According to LDA, Si<sub>3</sub>C<sub>2</sub>Ge in I-4m2 (-4.5% biaxial strain in (001), no Poisson relaxation) has an electronic density of states near the Fermi level (within about 0.2 eV) of 0.213 states/eV per atom and a mean in-plane normal stress in the tension-positive convention of -18.36 GPa.
At the PBEsol level, NbTiHf<sub>2</sub>N<sub>4</sub> in R3m (+1% isotropic strain within the (0001) plane) shows an electronic density of states near the Fermi level (within about 0.2 eV) of 0.392 states/eV per atom and a mean in-plane normal stress in the tension-positive convention of 4.434 GPa.
At the r²SCAN level, KNiVF6 in Imma shows a net spin moment of 0.00 Bohr magnetons per atom.
According to PBEsol, KBiHf2O6 in Amm2 (at 8 GPa) has a directionally averaged hole effective mass (harmonic mean) of 1.642 mₑ.
According to PBE+D3, Mg2CdCaSe4 in Cm (+2% biaxial strain in the (001) plane) has a directionally averaged hole effective mass (harmonic mean) of 0.740 mₑ.
At the vdW-DF-cx level, NbAs<sub>2</sub> in I4/mmm (remark: doubtful: it includes the strain energy of another functional's geometry) shows an E<sub>form</sub> of -0.43 eV per atom.
According to LDA, RbAuSe in Cmcm (+3% biaxial strain in the (001) plane) has a calculated lowest direct band-gap energy E<sub>dir</sub> of 1.818 eV.
At the PBEsol level, InAl<sub>2</sub>Y<sub>3</sub>N<sub>6</sub> in P31m shows a static k value of 12.9.
At the PBEsol+D3(BJ) level, Sn<sub>2</sub>GeSiO<sub>8</sub> in Cmmm (under uniaxial strain of -2.4% in the [001] direction) shows a calculated band gap of 1.31 eV.
At the PBE+D3(BJ)-ATM level, sulvanite-type NbCu<sub>3</sub>Se<sub>4</sub> shows a static k value of 8.2.
According to revPBE+D3(BJ), GeF2 in Pnma (-0.75% biaxial strain in the (001) plane) has an electron effective mass m* of 1.02 mₑ.
At the PET-OMat-S (machine-learned potential) level, Ga<sub>4</sub>PAs<sub>2</sub>Sb in Cm shows a lowest q = 0 optical phonon frequency ν<sub>opt</sub> (minus sign if imaginary) of 51.59 cm-1.